Calculated properties

Crystal  Case  Theory  Remark  Segregation energy ΔE_seg from a bulk Mo substitutional site (negative if bound) [eV]
Si segregated at the Σ5 (310)[001] symmetric tilt grain boundary in bcc Mo  solute on the roomiest Mo site, 0.78 nm² of boundary per solute atom  DFT-r2SCAN  this method missed its lab check  -0.14